First-principles data

At the G0W0@ωB97X-D3(BJ)//ωB97X-D3(BJ) level, gaseous SnMe(OMe) (name: methoxo(methyl)tin) (remark: not checked against measurements) shows a binding energy of occupied level 2, counted from the highest, with levels of like energy grouped of 10.1 eV, a binding energy of occupied level 3, counted from the highest, with levels of like energy grouped of 10.6 eV, a binding energy of occupied level 4, counted from the highest, with levels of like energy grouped of 12.7 eV, a binding energy of occupied level 5, counted from the highest, with levels of like energy grouped of 13.9 eV, a binding energy of occupied level 6, counted from the highest, with levels of like energy grouped of 14.8 eV and a binding energy of occupied level 7, counted from the highest, with levels of like energy grouped of 15.1 eV. According to G0W0@ωB97X-D3(BJ)//ωB97X-D3(BJ), gaseous InMe3(NMe3) (name: trimethyl(trimethylamine)indium) (remark: not checked against measurements) has a binding energy of occupied level 2, counted from the highest, with levels of like energy grouped of 9.9 eV, a binding energy of occupied level 3, counted from the highest, with levels of like energy grouped of 12.4 eV, a binding energy of occupied level 4, counted from the highest, with levels of like energy grouped of 13.0 eV, a binding energy of occupied level 5, counted from the highest, with levels of like energy grouped of 13.1 eV, a binding energy of occupied level 6, counted from the highest, with levels of like energy grouped of 13.7 eV and a binding energy of occupied level 7, counted from the highest, with levels of like energy grouped of 14.0 eV. At the G0W0@ωB97X-D3(BJ)//ωB97X-D3(BJ) level, gaseous GaEt3 (name: triethylgallium (TEGa)) (remark: not checked against measurements) shows a binding energy of occupied level 2, counted from the highest, with levels of like energy grouped of 12.3 eV, a binding energy of occupied level 3, counted from the highest, with levels of like energy grouped of 12.8 eV, a binding energy of occupied level 4, counted from the highest, with levels of like energy grouped of 14.4 eV, a binding energy of occupied level 5, counted from the highest, with levels of like energy grouped of 14.9 eV, a binding energy of occupied level 6, counted from the highest, with levels of like energy grouped of 19.8 eV and a binding energy of occupied level 7, counted from the highest, with levels of like energy grouped of 23.7 eV. At the G0W0@ωB97X-D3(BJ)//ωB97X-D3(BJ) level, gaseous GaH(OH)2 (name: hydridodihydroxogallium) (remark: not checked against measurements) shows a binding energy of occupied level 2, counted from the highest, with levels of like energy grouped of 12.0 eV, a binding energy of occupied level 3, counted from the highest, with levels of like energy grouped of 12.2 eV, a binding energy of occupied level 4, counted from the highest, with levels of like energy grouped of 12.4 eV, a binding energy of occupied level 5, counted from the highest, with levels of like energy grouped of 14.2 eV, a binding energy of occupied level 6, counted from the highest, with levels of like energy grouped of 16.4 eV and a binding energy of occupied level 7, counted from the highest, with levels of like energy grouped of 17.4 eV.